Compound	Case	Functional	Work function [eV]
TaHf2SSe5	nanosheet	HSE	4.90